formula	space group	case	functional	remark	result
yttrium ruthenium boride (YRu2B2)	I4/mmm, No. 139	-	PBEsol	without LO-TO splitting	maximum zone-center phonon frequency (no LO-TO splitting) 586 cm-1
barium gallium silicide (BaGa2Si2)	P-3m1, No. 164	-	LDA	-	density of states within about 0.2 eV of the Fermi energy 0.270 states/eV per atom
VRuIr2O8	Immm	-	PBEsol	doubtful	E_form -1.32 eV atom⁻¹
ordered Cd0.5Zn0.5Te	P-4m2, No. 115	-	HSE06	-	computed band gap 1.73 eV
K2NiF4-type F4MgRb2	I4/mmm, No. 139	-	LDA	-	mean high-frequency relative permittivity 2.174; mean long-wavelength refractive index 1.475; optical anisotropy Δn (n_e − n_o) -0.006
La-Ni-Cu-Zn compound LaNiCuZn	R3m, No. 160	-	PET-OMat-S (machine-learned potential)	-	elastic stiffness c44 19.36 GPa; ν (Hill average) 0.336; polycrystalline longitudinal sound velocity 3.799 km s⁻¹; polycrystalline shear wave velocity 1.886 km s⁻¹; Θ_D (elastic) 236.8 K
lithium thallium gallium telluride (Li2TlGaTe4)	I-4, No. 82	-2% strain applied along the [001] axis	PBEsol+D3	-	volume 30.4 A^3/atom
LiSbS2	Pnma	-	rVV10	-	E_form -0.83 eV atom⁻¹
osmium ruthenium phosphide (OsRuP4)	P2/m, No. 10	-	PET-MAD-S 1.6 (machine-learned potential)	-	E_form -0.65 eV atom⁻¹
niobium boride (Nb3B4)	Immm, No. 71	-	PBEsol+DMFT	-	maximum PM-phase persistent d-shell moment 0.094 Bohr magnetons; maximum instantaneous local moment of a d shell 1.683 Bohr magnetons; ratio of the quasiparticle effective mass to the band mass 1.063
MgCdZn3SSe4	Cm	-	HSE06	-	crystallographic density D_x 4.673 g/cm³; average nearest-neighbor distance 2.453 Å; a 21.17 Å; lattice parameter b 4.086 Å; unit-cell parameter c 5.814 Å; interaxial angle β in the conventional cell 105.9 deg
HfZr2Ru3	P4/mmm	-3% uniaxial strain along [001]	r2SCAN	-	frequency of the lowest Γ-point optical mode (negative values denote imaginary frequencies) 80.18 cm-1
BiNOSr4	I4mm, No. 107	-	PBEsol	without LO-TO splitting	maximum zone-center phonon frequency (no LO-TO splitting) 376 cm-1
nickel platinum hydride (NiPtH6)	R-3, No. 148	-	LDA	-	density of states within about 0.2 eV of the Fermi energy 0.152 states/eV per atom
As2H2O6Zr	P-3m1, No. 164	keeping the H2P2ZrO6 lattice	LDA	without LO-TO splitting	maximum zone-center phonon frequency (no LO-TO splitting) 2263 cm-1
Ag2Ga2S3Te	C2, No. 5	+0.75% (010) biaxial strain	PBEsol	-	frequency of the lowest Γ-point optical mode (negative values denote imaginary frequencies) 23.52 cm-1
Cd3Mg3Se5Te	P3m1, No. 156	-	LAK	-	computed E_g (direct) 1.261 eV
ordered BaSi0.5Ge0.5	Amm2, No. 38	-	MS2	-	E_form -0.52 eV atom⁻¹
Ca-Mg-Cu-Ag compound Ca6Mg2CuAg3	I4mm, No. 107	-	PBEsol	-	computed band gap 0.00 eV
tulameenite (CuFePt2)	-	-	SOGGA	-	volume 13.2 A^3/atom
KLiBeTe2	P3m1	-	vdW-DF3-opt2	-	E_form -0.75 eV atom⁻¹
tin platinum oxide (SnPtO4)	I41md, No. 109	-	MACE-MPA-0 (machine-learned potential)	-	elastic stiffness c44 77.58 GPa; ν (Hill average) 0.324; polycrystalline longitudinal sound velocity 5.551 km s⁻¹; polycrystalline shear wave velocity 2.835 km s⁻¹; Θ_D (elastic) 412.9 K
zinc silver silicide (Zn5AgSi)	P4/mmm, No. 123	-	optB88-vdW	-	density of states within about 0.2 eV of the Fermi energy 0.243 states/eV per atom
hexagonal vanadium disilicide	-	-1% (11-20) biaxial strain	HSE06	-	density of states within about 0.2 eV of the Fermi energy 0.363 states/eV per atom; strain-induced change in total energy 4.096 meV atom⁻¹; mean in-plane stress (negative in compression) -5.448 GPa
La-Mg-Pd-Zn compound LaMgPd2Zn	I-4m2, No. 119	keeping the SrMgPd2Zn lattice	LDA	-	density of states within about 0.2 eV of the Fermi energy 0.526 states/eV per atom
magnesium scandium germanide (MgScGe2)	P4/mmm, No. 123	-	AM05	without LO-TO splitting	maximum zone-center phonon frequency (no LO-TO splitting) 277 cm-1
Ge3S4Se2Sn3	P3m1, No. 156	-	PET-OMat-S (machine-learned potential)	-	elastic stiffness c44 22.98 GPa; ν (Hill average) 0.281; polycrystalline longitudinal sound velocity 3.438 km s⁻¹; polycrystalline shear wave velocity 1.898 km s⁻¹; Θ_D (elastic) 217.8 K
ordered Al0.5Sc0.5N	C2/m, No. 12	+3% (100) biaxial strain	r2SCAN-L	-	volume 10.4 A^3/atom
In4Al4NAs7	R3m	-	GFN1-xTB (tight binding)	-	volume 22.5 A^3/atom
La-Pt-Al compound LaPt2Al	R-3m, No. 166	-	PET-OMat-S (machine-learned potential)	-	elastic stiffness c44 26.07 GPa; ν (Hill average) 0.346; polycrystalline longitudinal sound velocity 3.651 km s⁻¹; polycrystalline shear wave velocity 1.770 km s⁻¹; Θ_D (elastic) 214.0 K
Ta-Ni-Ga compound TaNi2Ga	P4/mmm, No. 123	keeping the VNi2Ga lattice	PBEsol	-	phonon-limited in-plane resistivity ρ_ab at 300 K 9.522 μΩ-cm; phonon contribution to the c-axis resistivity at 300 K 12.21 μΩ-cm; electron-phonon coupling constant λ 0.379; electron mean free path λ (300 K) 8.068 nm
W-Ti-Al compound WTiAl10	P312, No. 149	-	HISS	-	density of states within about 0.4 eV of the Fermi energy 0.364 states/eV per atom